First-principles data

Within transition-state theory on r2SCAN+rVV10, the reaction O-[C3H9Si]* + Ru(EtCp)2 → O-Ru(EtCp)* + [C3H9Si]EtCp (Ru(EtCp)2 = bis(ethylcyclopentadienyl)ruthenium) at a full inhibitor layer of hexamethyldisilazane (bound by SiMe3(NHSiMe3) + H* → SiC3H9* + SiC3H11N; 2.8 per nm²), less one molecule per cell, on amorphous SiO₂ with 4.1×10¹⁴ OH/cm² (at a gas pressure of 10 Pa, in a 1.45 nm² simulation cell) (remark: not checked against measurements; a higher saddle may lie on the way; from a constrained structure, not a true saddle; one patch of a glass that a learned potential made; the slab has a lower form; with estimated vibrations) is found to have a log10 of the prefactor of the reaction from the adsorbed state in s⁻¹ (250 °C) of 11.1 and a log10 of the rate constant of the reaction from the adsorbed state in s⁻¹ (250 °C) of -25.3.
Within transition-state theory on r2SCAN+rVV10, the reaction Hf(NMe2)4 → Hf(NMe2)3* + NMe2* (Hf(NMe2)4 = tetrakis(dimethylamido)hafnium) at a full inhibitor layer of hexafluoroacetylacetone (enol) (bound by Hhfac → C5HO2F6* + ½ H2; 2.7 per nm²) on bare copper(111) (at a gas pressure of 10 Pa, in a 1.48 nm² simulation cell) (remark: not checked against measurements; from a constrained structure, not a true saddle; the inhibitors move aside, over an unknown barrier; with estimated vibrations) is found to have a log10 of the prefactor of the reaction from the adsorbed state in s⁻¹ (250 °C) of 9.9 and a log10 of the rate constant of the reaction from the adsorbed state in s⁻¹ (250 °C) of -7.9.